| Formula | Symmetry | System | Method | Remark | Substitution energy [eV] |
|---|---|---|---|---|---|
| rhombohedral perovskite LaGaO3 | - | Mo_Ga center, sublattice concentration 1/8 | HSE06 | doubtful: it includes the strain energy of another functional's geometry | 1.0 |
| MgPb2Sn2S5 | R3m | As_S center (site 3 of 5), sublattice concentration 1/15 | r²SCAN | - | 1.6 |
| ZrTaMo2S8 | P-6m2 | As_S center (site 1 of 4), sublattice concentration 1/32 | r2SCAN+D3(BJ) | - | 2.7 |
| half-Heusler TiPtGe | F-43m | Pd_Ge center, sublattice concentration 1/8 | HSE06 | doubtful: it includes the strain energy of another functional's geometry | 2.8 |
| PtAg3 | Pm-3m | Sb substituting for Ag, 1 in 24 | GGA-PBEsol | - | -1.0 |
| TiAl3-type TaPd3 | - | Cd_Pd center (site 2 of 2), sublattice concentration 1/27 | SCAN+rVV10 | doubtful: it includes the strain energy of another functional's geometry | 1.3 |
| CaGaAlS4 | C2/c | Zn_Ga center, sublattice concentration 1/6 | MACE-MPA-0 (machine-learned potential) | - | 0.3 |
| ZrTi6Sb6 | P6/mmm | Mg substituting for Ti, 1 in 12 | r²SCAN | - | 1.3 |
| hexagonal CdSe | - | Si_Se center, sublattice concentration 1/18 | MACE-MPA-0+D3(BJ) (machine-learned potential) | - | 3.1 |
| MoP2 | Cmc21 | Lu substituting for Mo, 1 in 12 | PET-OMat-S (machine-learned potential) | - | 0.2 |
| SnGe6Si | I-4 | Pb_Ge center (site 2 of 3), sublattice concentration 1/24 | SevenNet-l3i5 (machine-learned potential) | - | 0.9 |
| pyrite-type PbO2 | Pa-3 | Sn_Pb center, sublattice concentration 1/16 | HSE06 | doubtful: it includes the strain energy of another functional's geometry | -2.5 |
| Nb3Au2 | I4/mmm | Ca_Au center, sublattice concentration 1/10 | LDA | doubtful: it includes the strain energy of another functional's geometry | 1.1 |
| Cs2SnSb2 | C2/c | Bi substituting for Sb, 1 in 12 | r²SCAN | - | 0.2 |
| La2Pt4NiGa3 | C222 | Pb_Ga center (5-fold site), sublattice concentration 1/9 | r²SCAN | - | 1.4 |
| MgY3Ag4 | P4/mmm | Sr substituting for Y (site 3 of 3), 1 in 12 | rev-vdW-DF2 | doubtful: it includes the strain energy of another functional's geometry | 0.4 |
| rock-salt TaC | Fm-3m | Y_Ta center, sublattice concentration 1/16 | r2SCAN+SOC | doubtful | 0.7 |
| Zr2Co12P7 | P-6 | Sc_Zr center (18-fold site), sublattice concentration 1/4 | r2SCAN+rVV10 | doubtful: it includes the strain energy of another functional's geometry | -0.1 |
| Ge11Si5 | Cm | P_Ge center (site 8 of 11), sublattice concentration 1/33 | PET-MAD-S 1.6 (machine-learned potential) | - | 0.3 |
| zinc-blende GaN | F-43m | Ag substituting for Ga, 1 in 16 | PET-OMat-S+D3(BJ) (machine-learned potential) | - | 5.6 |
| LaTi2O6 | I-42m | Sr_La center, sublattice concentration 1/4 | PET-MAD-S 1.6 (machine-learned potential) | - | 3.7 |
| NiIn2Te4 | I-4 | Pt substituting for Ni, 1 in 5 | GGA-PBEsol | doubtful: the cells may be in different spin or electronic states, so their differences needn't come from the stated change | 0.1 |
| Pb3Cd4S5Se2 | P1 | Al_Pb center (site 3 of 3), sublattice concentration 1/6 | GGA-PBEsol | - | -0.1 |
| Sn3Ge3Si2 | Pmm2 | As substituting for Si (next to 2 Ge and 2 Sn), 1 in 8 | MACE-MPA-0+D3(BJ) (machine-learned potential) | - | -0.2 |